Simulation summary

When a neutral Se interstitial in Sn2Pt3S2Se8 (P3m1, #156) (45-atom cell, from the pure elements) is calculated with rVV10, the E_f is 1.39 eV. When a neutral Te vacancy defect (site 1 of 6) in cadmium mercury zinc telluride (Cd4HgZnTe6) (Cm, #8) (36-atom cell, from the pure elements) is calculated with BLYP (remark: doubtful: it includes the strain energy of another functional's geometry), the E_f is 1.67 eV. When a neutral Se vacancy defect in lithium zinc gallium selenide (LiZn2GaSe4) (I-42m, #121) (40-atom cell) is calculated with vdW-DF3-opt1, the calculated largest E_g near the Fermi energy is 1.737 eV and the calculated occupied-unoccupied gap is 1.737 eV. When the (110) intermetallic LaTa2Fe3 surface (P4/mmm, #123) (4.3 Å film) is calculated with DFT-PBEsol, the electronic density of states near the Fermi level (within about 0.2 eV) is 1.109 states/eV per atom, the spin polarisation in the vicinity of the Fermi level is -29.29 % and the largest single-site spin moment (m_max) is 1.593 Bohr magnetons. We ran optB88-vdW on RuBiPb (Fdd2) (remark: doubtful: it includes the strain energy of another functional's geometry) and found that its ΔE_mix vs. Pnnm RuBi2 and Pnnm RuPb2 is 42.92 meV/atom. We ran DFT (LDA) on the (101) intermetallic Mo2Ni surface (I4/mcm, #140) (3.7 Å film) and found that its work function Φ is 4.75 eV. When a neutral Sb vacancy defect in La2Pt2SbP (P3m1, #156) (24-atom cell, from the pure elements) is calculated with optB88-vdW (remark: doubtful: it includes the strain energy of another functional's geometry), the E_f is 0.57 eV. We ran hybrid DFT (HSE06) on neutral N at an interstitial site in lanthanum tin chloride (La5Sn3Cl) (P63/mcm, #193) (36-atom cell) (remark: doubtful: the average over energy may be far from the value at the Fermi level itself, and can even change the other way) and found that its electronic density of states near the Fermi level (within about 0.4 eV) is 0.556 states/eV per atom. We ran HSE06+D3(BJ) on Ta2Sn2S7Se (P3m1, #156) and found that its electronic density of states near the Fermi level (within about 0.4 eV) is 0.219 states/eV per atom. We ran DFT-PBEsol on uranium technetium carbide (UTcC2) (Pnma, #62) and found that its volume is 11.8 Å³/atom. When intermetallic CeRuSn (C2/m, #12) is calculated with DFT-PBEsol, the volume is 22.1 Å³/atom. When lithium tantalum bismuth oxide (Li6TaBiO8) (Fmm2, #42) is calculated with DFT (r2SCAN), the electron band mass is 1.08 m₀. When a (110) film of TiNbVIr (about 13 Å thick, with Pt for the outermost Ir) is calculated with SG4, the work function Φ is 4.37 eV. We ran N12 on a Hf-for-Ti substitution in titanium tantalum nickel silicide (TiTa2NiSi4) (Pmm2, #25) (1 in 4) and found that its electronic density of states near the Fermi level (within about 0.4 eV) is 0.575 states/eV per atom. When a neutral Ru antisite on the vanadium site in vanadium ruthenium silicide (VRu4Si3) (P4/mmm, #123) (32-atom cell) is calculated with DFT (r2SCAN), the electronic density of states near the Fermi level (within about 0.4 eV) is 0.409 states/eV per atom, the spin polarisation in the vicinity of the Fermi level is 51.83 %, the cell spin magnetic moment is 3.07 Bohr magnetons and the largest single-site spin moment (m_max) is 1.286 Bohr magnetons. When a Si-for-P substitution (site 5 of 5) in In4Al2P5Sb (P1, #1) (1 in 10) is calculated with r2SCAN+rVV10, the calculated occupied-unoccupied gap is 0.000 eV.